DFT results

DFT-PBEsol run on alpha-beryllium monoxide, [0001], [112̄0] shear strain component = +1.12% (remark: without LO-TO splitting) finished: highest-frequency Γ mode without LO–TO splitting = 872 cm-1 [experimental value: unstrained BeO (bromellite, P63mc): highest zone-centre phonon = 1097 cm⁻¹ (Raman)]
PBE+U run on Fe₃NiP₄O₁₆ [Pm, monoclinic] finished: mean atomic volume = 11.8 Å³/atom
PET-OMat-S (machine-learned potential) run on ordered Ti₀.₇₅Hf₁.₂₅C [P3m1, trigonal] finished: ΔHf = -0.62 eV/atom
DFT-PBEsol run on ZrSi₂O₆ [C2, monoclinic], +3.6% [010] uniaxial strain finished: calculated Eg = 5.16 eV
PBE+D3 run on Ga4Te3Se [P3m1], +3% uniaxial strain along [0001] finished: calculated lowest direct band-gap energy E_dir = 0.459 eV
WC run on ordered Cd₀.₅Hg₀.₅Se [P4̄m2, tetragonal], +0.5% (001) biaxial strain (remark: without LO-TO splitting) finished: highest-frequency Γ mode without LO–TO splitting = 188 cm-1
revPBE run on TaNbFe4In2 [R-3m], +2.4% biaxial strain in the (0001) plane finished: mean atomic volume = 15.2 Å³/atom
PBE+D3(BJ) run on ordered Mg₀.₂₅Zn₀.₇₅S₀.₇₅Se₀.₂₅ [R3m, rhombohedral], +1% [11̄00] uniaxial strain finished: orientationally averaged effective hole mass (harmonic average) = 0.396 m_0
MACE-MPA-0 (machine-learned potential) run on Ni₅S₈ [C2/m, monoclinic], -2% (001) biaxial strain finished: mean atomic volume = 15.5 Å³/atom
PET-MAD-S 1.6 (machine-learned potential) run on TiMoS₅ [Pmn2₁, orthorhombic], 4 GPa finished: mean atomic volume = 20.6 Å³/atom
PET-OMat-S (machine-learned potential) run on Ba₂ZrSnO₆ [P4/mmm, tetragonal], P4/mmm atomic arrangement with 67% mixed pairs finished: total energy with respect to the I4/m-ordered phase = 6.438 meV atom⁻¹
DFT-r2SCAN run on thortveitite-type Mn2P2O7 [C2/m], +1% biaxial strain in the (100) plane, other dimensions held finished: total magnetic moment per atom = 0.91 Bohr magnetons per atom